cubic Li3TeF (Pm-3m, no. 221) / LDA / average volume per atom 13.9 Å^3/atom
Mg3ScRu2Ir2Zn4 (Cm) / PBEsol / average volume per atom 14.8 Å^3/atom
hexagonal Hf6CrSn2 (P-62m, no. 189) / r2SCAN / formation energy from the elements -0.23 eV atom⁻¹
tetragonal In4AlSb5 (I-4, no. 82), Cd substituting for Al, 1 in 4 / HSE06 / calculated E_LUMO − E_HOMO 0.000 eV
monoclinic La3Pt4Zn4 (C2/m, no. 12) / HSE06 / electronic density of states near the Fermi level (within about 0.4 eV) 0.433 states/eV per atom
hexagonal ZrWN2 (P-6m2, no. 187) / r²SCAN+rVV10 (remark: doubtful) / electronic density of states near the Fermi level (within about 0.4 eV) 0.366 states/eV per atom
trirutile Cr2TeO6, (001) face, 13.7 Å film / SevenNet-l3i5 (machine-learned potential) / surface energy σ 1.92 J/m²
monoclinic Cd4HgS2Te2Se (Cm, no. 8) / PET-OMAD-S (machine-learned potential) / average volume per atom 29.0 Å^3/atom